When As2CoHf2Rh (Pm, monoclinic) is calculated with r2SCAN, the shortest Co–As bond length is 2.47 Å, the shortest Hf–Co bond length is 2.48 Å and the shortest Hf–Rh bond length is 2.57 Å.

We ran r2SCAN+rVV10 on C12H36Cl3CrO6S6 (R-3, rhombohedral) and found that its single-crystal elastic constant C15 is 0.6 GPa.

We ran r2SCAN on CaGa4LaNi2 (Amm2, orthorhombic) and found that its shortest Ni–Ga bond length is 2.45 Å, its shortest Ca–Ni bond length is 2.95 Å and its shortest La–Ni bond length is 2.97 Å.

We ran r2SCAN on AgInGe2O6 (C2/c) and found that its computed band gap is 0.6 eV.

We ran r2SCAN on Au4Cu3Ga (Cmmm, orthorhombic) and found that its avg. Im ε_inter for λ from 800 to 2500 nm is 44.

We ran r2SCAN+rVV10 on BiK3Te3 (P213, cubic) and found that its principal EFG component V_zz at the Bi site is -20.2 ×10²¹ V/m², its electric field gradient asymmetry η at the bismuth nucleus is 0.00, its abs(C_Q) for Bi is 206 MHz, its highest-frequency Bi NQR line is 34.3 MHz, its principal EFG component V_zz at the Te site is 52.5 ×10²¹ V/m² and its electric field gradient asymmetry η at the tellurium nucleus is 0.16.

We ran HSE06 on PbInVCl6 (P312) and found that its computed band gap is 1.8 eV.

When H5OsPu (Cmcm, orthorhombic) is calculated with r2SCAN, the unsigned on-site spin magnetic moment (Pu, w/ SOC) is 4.23 Bohr magnetons.

When langbeinite-type Be3F12K2Zn2 is calculated with r2SCAN shifted to the HSE06 gap, the direct absorption edge (α = 10 μm⁻¹) is 9.87 eV, the direct absorption coefficient at 589 nm is 0.00 per μm and the ideal solar cell efficiency η (thickness L = 0.5 μm, direct absorption) is 0.0 %.

When CaPb2S4Sn (P2/m, monoclinic) is calculated with r2SCAN+rVV10, the conduction-band density-of-states effective mass is 0.21 m₀, the effective conduction band density of states (300 K) is 2.4e+18 per cm³, the ΔE to next CB is 0.23 eV, the effective hole mass is 0.098 m₀, the density of states effective mass of holes is 0.090 m₀ and the N_v at 300 K is 6.8e+17 per cm³.

When BaIn2SnZn (I4mm, tetragonal) is calculated with r2SCAN, the position of the reflectivity dip is 740 nm and the reflectivity at the dip wavelength is 55 %.

We ran r2SCAN+rVV10 on C6H9N3O2 (P212121, orthorhombic) and found that its shortest H–N bond length is 1.03 Å, its shortest C–H bond length is 1.08 Å, its shortest C–O bond length is 1.25 Å, its shortest C–N bond length is 1.32 Å and its minimum C–C interatomic distance is 1.37 Å.

When erbium selenite (P-1, triclinic) is calculated with HSE06 (remark: 4f levels left out), the computed direct band gap is 5.51 eV.

We ran r2SCAN+rVV10 on AuKMnS2 (Cmme, orthorhombic) and found that its electron m* (∥ c) is 0.45 m₀, its electron effective mass along [100] is 0.59 m₀ and its m_e* along b is 0.85 m₀.

We ran r2SCAN+rVV10 shifted to the HSE06 gap on C17H15NS (P21, monoclinic) and found that its direct absorption edge (α = 1 μm⁻¹) is 3.40 eV, its computed energy difference ΔE (absorption onset minus band gap) is 0.00 eV, its direct absorption edge (α = 10 μm⁻¹) is 3.45 eV, its direct absorption coefficient at 589 nm is 0.00 per μm and its ideal solar cell efficiency η (thickness L = 0.5 μm, direct absorption) is 1.6 %.

When LiO5SiTa (C2/c, monoclinic) is calculated with r2SCAN shifted to the HSE06 gap, the refractive index n (λ → ∞) is 1.82, the electronic contribution to the dielectric constant is 3.33, the optical constant n at 589 nm is 1.86, the zero-frequency electronic birefringence Δn(0) is 0.086, the Δn(589 nm) is 0.094 and the Abbe's number is 37.

When FeNi12Si3 (P4/mmm, tetragonal) is calculated with r2SCAN (remark: metallic, and in good metals electrons carry most of the heat), the bulk-to-shear modulus ratio is 2.02, the longitudinal wave speed c_L is 6.79 km s⁻¹, the transverse speed of sound is 3.71 km s⁻¹, the average elastic wave velocity v_m is 4.13 km s⁻¹, the T_D is 562 K and the minimum phonon thermal conductivity is 1.6 W/m·K.

We ran r2SCAN + spin-orbit coupling on Br3Cl3K8O (R-3m, rhombohedral) and found that its E_g (r2SCAN+SOC) is 2.34 eV.

We ran r2SCAN on CoEr2Ge2 (C2/m, monoclinic) and found that its number of electrons in occupied 4p states per Ge atom is 3.0 and its centroid of the occupied Ge 4p PDOS (E_F = 0) is -2.92 eV.

When CMgMnNi2 (P4/mmm, tetragonal) is calculated with r2SCAN, the width of the hyperbolic region is 0.00 eV and the avg. Im ε_inter for λ from 800 to 2500 nm is 25.

We ran r2SCAN+rVV10 on C6H24B2CrN2 (C2/c, monoclinic) and found that its bulk modulus is 11 GPa.

We ran r2SCAN+rVV10 on In2GeSe4 (C2/m) and found that its pressure coefficient of the band gap dE_g/dP is -26.5 meV/GPa, its computed dE_g/d ln V is 1.36 eV, its computed hydrostatic deformation potential of the lowest direct gap (dE/d ln V) is 5.56 eV and its bulk modulus is 51.4 GPa.

When Mo7Ta (Pmmm, orthorhombic) is calculated with r2SCAN, the minimum Mo–Mo interatomic distance is 2.71 Å and the shortest Ta–Mo bond length is 2.74 Å.

When BiRhY4 (P21/m, monoclinic) is calculated with r2SCAN, the mean Bader charge on yttrium atoms is 1.21 e, the mean Bader charge on rhodium atoms is -2.90 e and the mean Bader charge on bismuth atoms is -1.96 e.